V4AuSiC2 (P-6m2), (11-20) surface, 5.8 Å film
functional: r2SCAN+SOC
mean density of states in a window of roughly ±0.2 eV centred on EF: 0.816 states/eV per atom

Ni3C (nickel carbide) (P6322, no. 182), (11-20) face, film thickness 9.0 Å
functional: DFT-r2SCAN
mean density of states in a window of roughly ±0.2 eV centred on EF: 0.673 states/eV per atom

Ti6CrGa5 (001) surface (Immm, no. 71), film thickness 6.0 Å
functional: DFT (LDA)
mean density of states in a window of roughly ±0.2 eV centred on EF: 1.371 states/eV per atom
max. atomic spin moment ms: 1.200 μB

LaAgCu, (110) film, about 8 Å thick (on the ordered crystal's own axes)
functional: DFT-HSE06
mean density of states in a window of roughly ±0.2 eV centred on EF: 0.567 states/eV per atom